Computed values

Compound & Space group & Case & Method & Remark & Result \\
\hline
B3Fe2Ni & R32 & - & PBEsol & doubtful: the cell is unstable against strain in DFT & elastic constant C11 282.0 GPa; elastic constant C12 288.8 GPa; elastic constant C13 240.7 GPa; elastic constant C33 521.6 GPa; elastic constant C44 196.1 GPa \\
Au9Ga2Zn & P4/mmm & - & PET-OMat-S (machine-learned potential) & - & elastic constant C11 122.5 GPa; elastic constant C12 119.5 GPa; elastic constant C13 113.2 GPa; elastic constant C33 115.4 GPa; elastic constant C44 -5.81 GPa \\
BaCe4Y4 & I4/mmm & - & SevenNet-0 (machine-learned potential) & doubtful: it relaxed to a cell whose proportions differ from the given one's by over 8% & elastic constant C11 38.82 GPa; elastic constant C12 22.12 GPa; elastic constant C13 25.33 GPa; elastic constant C33 45.51 GPa; elastic constant C44 4.67 GPa \\
Cu7W & Fm-3m & - & EAM (force field) & - & elastic constant C11 107.2 GPa; elastic constant C12 116.1 GPa; elastic constant C44 76.47 GPa \\
In2Si5 & R-3m & - & PET-OMat-S (machine-learned potential) & - & elastic constant C11 49.04 GPa; elastic constant C12 45.62 GPa; elastic constant C13 30.94 GPa; elastic constant C33 44.86 GPa; elastic constant C44 6.78 GPa \\
AgAl2CuPd4 & R-3m & - & EAM (force field) & - & elastic constant C11 153.2 GPa; elastic constant C12 97.14 GPa; elastic constant C13 71.56 GPa; elastic constant C33 181.2 GPa; elastic constant C44 0.76 GPa \\
HgPb3S4 & P-43m & - & optB88-vdW & doubtful: the cell is unstable against strain in DFT & elastic constant C11 42.58 GPa; elastic constant C12 40.35 GPa; elastic constant C44 -15.34 GPa \\
MoNi3 & R-3m & - & EAM (force field) & - & elastic constant C11 180.4 GPa; elastic constant C12 89.91 GPa; elastic constant C13 67.43 GPa; elastic constant C33 249.1 GPa; elastic constant C44 25.61 GPa \\
AlHfIr2 & Fm-3m & - & PBEsol & doubtful: the cell is unstable against strain in DFT & elastic constant C11 100.6 GPa; elastic constant C12 298.7 GPa; elastic constant C44 88.46 GPa \\
anhydrous magnesium chloride & Fm-3m & - & rVV10 & doubtful: the cell is unstable against strain in DFT & elastic constant C11 142.3 GPa; elastic constant C12 7.40 GPa; elastic constant C44 -15.41 GPa \\
Pb3HgTe4 & P-43m & - & GFN1-xTB (tight binding) & - & elastic constant C11 55.79 GPa; elastic constant C12 44.43 GPa; elastic constant C44 -10.04 GPa \\
GeTaV & I4/mmm & - & PET-OMat-S (machine-learned potential) & doubtful: the cell is unstable against strain in DFT & elastic constant C11 121.4 GPa; elastic constant C12 177.8 GPa; elastic constant C13 117.1 GPa; elastic constant C33 282.3 GPa; elastic constant C44 24.24 GPa \\
Br6GeK2 & I4/m & - & SevenNet-l3i5 (machine-learned potential) & - & elastic constant C11 17.85 GPa; elastic constant C12 6.29 GPa; elastic constant C13 9.24 GPa; elastic constant C33 14.50 GPa; elastic constant C44 -0.30 GPa \\
Ga2SSe2 & P-3m1 & - & r²SCAN+rVV10 & - & elastic constant C11 77.51 GPa; elastic constant C12 97.42 GPa; elastic constant C13 10.88 GPa; elastic constant C33 35.19 GPa; elastic constant C44 2.25 GPa \\
BiHgSn & I4mm & - & MACE-MPA-0 (machine-learned potential) & - & elastic constant C11 35.59 GPa; elastic constant C12 22.33 GPa; elastic constant C13 23.39 GPa; elastic constant C33 26.71 GPa; elastic constant C44 -2.57 GPa \\
Al2Co2W & I4/mmm & - & PET-OMat-S (machine-learned potential) & doubtful: the cell is unstable against strain in DFT & elastic constant C11 166.7 GPa; elastic constant C12 212.8 GPa; elastic constant C13 117.3 GPa; elastic constant C33 170.0 GPa; elastic constant C44 48.91 GPa \\
PtCu & P213 & - & PET-OMat-S (machine-learned potential) & - & elastic constant C11 81.67 GPa; elastic constant C12 226.3 GPa; elastic constant C44 -11.06 GPa \\
carbon bisulfide & R-3m & - & SevenNet-0+D3(BJ) (machine-learned potential) & - & elastic constant C11 6.56 GPa; elastic constant C12 4.24 GPa; elastic constant C13 2.97 GPa; elastic constant C33 23.75 GPa; elastic constant C44 -0.35 GPa \\
CrO6Pb2W & Fm-3m & - & CHGNet 0.3.0 (machine-learned potential) & - & elastic constant C11 122.4 GPa; elastic constant C12 141.5 GPa; elastic constant C44 42.25 GPa \\
HfN8Si5 & I-4 & - & PET-OMAD-S (machine-learned potential) & doubtful: the cell is unstable against strain in DFT & elastic constant C11 264.1 GPa; elastic constant C12 266.6 GPa; elastic constant C13 179.4 GPa; elastic constant C33 275.4 GPa; elastic constant C44 125.6 GPa \\
C6HgN6Ni & Fm-3m & on the lattice of NiZnC6N6 & PBEsol & - & elastic constant C11 166.2 GPa; elastic constant C12 69.98 GPa; elastic constant C44 -10.08 GPa \\
potassium tetrathioarsenate & I-43m & - & PET-MAD-S 1.6 (machine-learned potential) & - & elastic constant C11 41.17 GPa; elastic constant C12 7.12 GPa; elastic constant C44 -5.18 GPa \\
face-centered cubic elemental tantalum & - & - & PBEsol & doubtful: the cell is unstable against strain in DFT & elastic constant C11 105.1 GPa; elastic constant C12 246.7 GPa; elastic constant C44 51.76 GPa \\
Ag2Mg3P2Se & P4/mmm & - & SevenNet-l3i5 (machine-learned potential) & - & elastic constant C11 115.5 GPa; elastic constant C12 52.95 GPa; elastic constant C13 49.64 GPa; elastic constant C33 103.7 GPa; elastic constant C44 -19.36 GPa \\